transition-state theory on r2SCAN-D4//PBE0-D3(BJ) run on the gas-phase reaction InMe2Cl + NH3 → InMeCl(NH2) + CH4 (remark: not checked against measurements; the barrier from the reactants' complex may be much higher) finished: log10 of the rate per molecule in s⁻¹ under 100 Pa of the co-reactant (200 °C) = -5.1, log10 of the rate per molecule in s⁻¹ under 100 Pa of the co-reactant (300 °C) = -3.7, log10 of the rate per molecule in s⁻¹ under 100 Pa of the co-reactant (400 °C) = -2.7
transition-state theory on PBE0-D3(BJ) run on the gas-phase reaction Sn(OiPr)4 + NH3 → Sn(NH2)(OiPr)3 + iPrOH (remark: not checked against measurements; the saddle lies below the separated products; the barrier from the reactants' complex may be much higher) finished: log10 of the rate per molecule in s⁻¹ under 100 Pa of the co-reactant (200 °C) = 1.5, log10 of the rate per molecule in s⁻¹ under 100 Pa of the co-reactant (300 °C) = 1.7, log10 of the rate per molecule in s⁻¹ under 100 Pa of the co-reactant (400 °C) = 1.8
transition-state theory on ωB97M-V//PBE0-D3(BJ) run on the gas-phase reaction Ga(NEtMe)3 + NH3 → Ga(NH2)(NEtMe)2 + HNEtMe (remark: not checked against measurements; the saddle lies below the separated products; the reactants first form a complex; the barrier from the reactants' complex may be much higher) finished: log10 of the rate per molecule in s⁻¹ under 100 Pa of the co-reactant (200 °C) = 2.2, log10 of the rate per molecule in s⁻¹ under 100 Pa of the co-reactant (300 °C) = 2.1, log10 of the rate per molecule in s⁻¹ under 100 Pa of the co-reactant (400 °C) = 2.1
transition-state theory on r2SCAN-D4//PBE0-D3(BJ) run on gas-phase reaction MnCp2 + H2O → MnCp(OH) + CpH (remark: not checked against measurements; the saddle lies below the separated products; a ground state's spin is unsure; the barrier from the reactants' complex may be much higher) finished: log10 of the rate per molecule in s⁻¹ under 100 Pa of the co-reactant (200 °C) = 0.4, log10 of the rate per molecule in s⁻¹ under 100 Pa of the co-reactant (300 °C) = 0.8, log10 of the rate per molecule in s⁻¹ under 100 Pa of the co-reactant (400 °C) = 1.0
transition-state theory on ωB97M-V//PBE0-D3(BJ) run on gas-phase reaction CoCl2(tmeda) + HF → CoFCl(tmeda) + HCl, tmeda: tetramethylethylenediamine (remark: not checked against measurements; the saddle lies below the separated products; the barrier from the reactants' complex may be much higher) finished: log10 of the rate per molecule in s⁻¹ under 100 Pa of the co-reactant (200 °C) = 1.3, log10 of the rate per molecule in s⁻¹ under 100 Pa of the co-reactant (300 °C) = 1.5, log10 of the rate per molecule in s⁻¹ under 100 Pa of the co-reactant (400 °C) = 1.6
transition-state theory on ωB97M-V//PBE0-D3(BJ) run on gas-phase reaction Co(dmap)2 + H2O → Co(OH)(dmap) + Hdmap, dmap: 1-dimethylamino-2-propoxo (remark: not checked against measurements; the saddle lies below the separated products; spin-contaminated; the products need a change of spin; the barrier from the reactants' complex may be much higher) finished: log10 of the rate per molecule in s⁻¹ under 100 Pa of the co-reactant (200 °C) = 0.6, log10 of the rate per molecule in s⁻¹ under 100 Pa of the co-reactant (300 °C) = 0.9, log10 of the rate per molecule in s⁻¹ under 100 Pa of the co-reactant (400 °C) = 1.1
transition-state theory on r2SCAN-D4//PBE0-D3(BJ) run on gas-phase reaction WO2Br2 + SiH4 → WO2HBr + SiH3Br (remark: not checked against measurements) finished: log10 of the rate per molecule in s⁻¹ under 100 Pa of the co-reactant (200 °C) = -8.9, log10 of the rate per molecule in s⁻¹ under 100 Pa of the co-reactant (300 °C) = -6.8, log10 of the rate per molecule in s⁻¹ under 100 Pa of the co-reactant (400 °C) = -5.4
transition-state theory on CCSD(T)//PBE0-D3(BJ) run on the gas-phase reaction Li(Me-amd) + H2O → Li(OH) + HMe-amd, Me-amd: N,N'-dimethylacetamidinato (remark: not checked against measurements; the saddle lies below the separated products; the reactants first form a complex; the barrier from the reactants' complex may be much higher) finished: log10 of the rate per molecule in s⁻¹ under 100 Pa of the co-reactant (200 °C) = 3.2, log10 of the rate per molecule in s⁻¹ under 100 Pa of the co-reactant (300 °C) = 3.9, log10 of the rate per molecule in s⁻¹ under 100 Pa of the co-reactant (400 °C) = 4.4
transition-state theory on ωB97M-V//PBE0-D3(BJ) run on the gas-phase reaction Fe(dmap)2 + H2O → Fe(OH)(dmap) + Hdmap, dmap: 1-dimethylamino-2-propoxo (remark: not checked against measurements; the saddle lies below the separated products; a ground state's spin is unsure; the reactants first form a complex; the barrier from the reactants' complex may be much higher) finished: log10 of the rate per molecule in s⁻¹ under 100 Pa of the co-reactant (200 °C) = 3.5, log10 of the rate per molecule in s⁻¹ under 100 Pa of the co-reactant (300 °C) = 4.6, log10 of the rate per molecule in s⁻¹ under 100 Pa of the co-reactant (400 °C) = 4.3
transition-state theory on CCSD(T)//PBE0-D3(BJ) run on gas-phase reaction Rh(MeCp)(chd) + H2 → RhH(chd) + MeCpH, chd: 1,3-cyclohexadiene (remark: not checked against measurements; the saddle lies below the separated products; oxidative addition wasn't searched) finished: log10 of the rate per molecule in s⁻¹ under 100 Pa of the co-reactant (200 °C) = -17.3, log10 of the rate per molecule in s⁻¹ under 100 Pa of the co-reactant (300 °C) = -12.5, log10 of the rate per molecule in s⁻¹ under 100 Pa of the co-reactant (400 °C) = -10.0
transition-state theory on ωB97M(2)//PBE0-D3(BJ) run on gas-phase reaction B(OMe)3 + HF → BF(OMe)2 + MeOH (remark: not checked against measurements; the barrier from the reactants' complex may be much higher) finished: log10 of the rate per molecule in s⁻¹ under 100 Pa of the co-reactant (200 °C) = -5.2, log10 of the rate per molecule in s⁻¹ under 100 Pa of the co-reactant (300 °C) = -3.7, log10 of the rate per molecule in s⁻¹ under 100 Pa of the co-reactant (400 °C) = -2.7
transition-state theory on CCSD(T)//PBE0-D3(BJ) run on the gas-phase reaction SiH3(NEt2) + HF → SiH3F + HNEt2 (remark: not checked against measurements; the barrier from the reactants' complex may be much higher) finished: log10 of the rate per molecule in s⁻¹ under 100 Pa of the co-reactant (200 °C) = 0.3, log10 of the rate per molecule in s⁻¹ under 100 Pa of the co-reactant (300 °C) = 0.6, log10 of the rate per molecule in s⁻¹ under 100 Pa of the co-reactant (400 °C) = 0.8
transition-state theory on ωB97M(2)//PBE0-D3(BJ) run on the gas-phase reaction B(OiPr)3 + HF → BF(OiPr)2 + iPrOH (remark: not checked against measurements; the barrier from the reactants' complex may be much higher) finished: log10 of the rate per molecule in s⁻¹ under 100 Pa of the co-reactant (200 °C) = -5.1, log10 of the rate per molecule in s⁻¹ under 100 Pa of the co-reactant (300 °C) = -3.7, log10 of the rate per molecule in s⁻¹ under 100 Pa of the co-reactant (400 °C) = -2.7
transition-state theory on CCSD(T)//PBE0-D3(BJ) run on the gas-phase reaction AlHMe2 + H2O → AlHMe(OH) + CH4 (remark: not checked against measurements; the reactants first form a complex; the barrier from the reactants' complex may be much higher) finished: log10 of the rate per molecule in s⁻¹ under 100 Pa of the co-reactant (200 °C) = 3.0, log10 of the rate per molecule in s⁻¹ under 100 Pa of the co-reactant (300 °C) = 2.9, log10 of the rate per molecule in s⁻¹ under 100 Pa of the co-reactant (400 °C) = 2.9
transition-state theory on CCSD(T)//PBE0-D3(BJ) run on the gas-phase reaction VOCl3 + HF → VOFCl2 + HCl (remark: not checked against measurements; the barrier from the reactants' complex may be much higher) finished: log10 of the rate per molecule in s⁻¹ under 100 Pa of the co-reactant (200 °C) = -2.8, log10 of the rate per molecule in s⁻¹ under 100 Pa of the co-reactant (300 °C) = -1.8, log10 of the rate per molecule in s⁻¹ under 100 Pa of the co-reactant (400 °C) = -1.0
transition-state theory on PBE0-D3(BJ) run on gas-phase reaction Pd(Me-amd)2 + H2O → Pd(OH)(Me-amd) + HMe-amd, Me-amd: N,N'-dimethylacetamidinato (remark: not checked against measurements; the saddle lies below the separated products; the barrier from the reactants' complex may be much higher) finished: log10 of the rate per molecule in s⁻¹ under 100 Pa of the co-reactant (200 °C) = -5.4, log10 of the rate per molecule in s⁻¹ under 100 Pa of the co-reactant (300 °C) = -2.7, log10 of the rate per molecule in s⁻¹ under 100 Pa of the co-reactant (400 °C) = -0.8